Computed values

When In6WO12 in #148 (temperature: 300) is calculated with Boltzmann equation in r2SCAN, the average κL at 300 K (BTE, r2SCAN) is 3.40 W m⁻¹ K⁻¹, the lattice thermal conductivity along the least conductive direction at 300 K (BTE, r2SCAN) is 3.10 W m⁻¹ K⁻¹, the ratio of κL in the most conductive direction to that in the least conductive at 300 K (Boltzmann transport, r²SCAN) is 1.29, the r2SCAN average phonon linewidth-to-frequency ratio at 300 K is 4.0 % and the proportion of the phonon thermal conductivity due to interband tunnelling at 300 K in r2SCAN is 20 %.

When PdAsSe in #60 (temperature: 300) is calculated with Boltzmann equation in r2SCAN+rVV10, the average κL at 300 K (BTE, r2SCAN) is 11.29 W m⁻¹ K⁻¹, the lattice thermal conductivity along the least conductive direction at 300 K (BTE, r2SCAN) is 1.94 W m⁻¹ K⁻¹, the ratio of κL in the most conductive direction to that in the least conductive at 300 K (Boltzmann transport, r²SCAN) is 9.16, the average phonon linewidth-to-frequency ratio at 300 K from the Boltzmann transport equation with r2SCAN is 0.58 % and the off-diagonal share of the lattice thermal conductivity at 300 K from r2SCAN Boltzmann transport is 1.12 %.

When LuTe2 in C2/m (temperature: 300) is calculated with Boltzmann equation in r2SCAN, the average κL at 300 K (BTE, r2SCAN) is 3.48 W m⁻¹ K⁻¹, the lattice thermal conductivity along the least conductive direction at 300 K (r2SCAN) is 1.54 W m⁻¹ K⁻¹, the lattice thermal conductivity anisotropy κ_max/κ_min at 300 K (r2SCAN) is 2.9, the r2SCAN average phonon linewidth-to-frequency ratio at 300 K is 1.5 % and the off-diagonal share of the lattice thermal conductivity at 300 K from r2SCAN Boltzmann transport is 1.72 %.

When LiAlSi3As4 in #26 (temperature: 300) is calculated with Boltzmann equation in r2SCAN+rVV10, the average κL at 300 K (BTE, r2SCAN) is 8.42 W m⁻¹ K⁻¹, the smallest principal value of the lattice thermal conductivity tensor at 300 K from r²SCAN with van der Waals interactions is 1.02 W m⁻¹ K⁻¹, the r2SCAN+rVV10 anisotropy ratio (max/min) of the lattice thermal conductivity at 300 K is 12.8, the mode-averaged phonon linewidth normalized by frequency at 300 K in r2SCAN with van der Waals corrections is 1.7 % and the off-diagonal share of the lattice thermal conductivity at 300 K from r2SCAN Boltzmann transport is 1.63 %.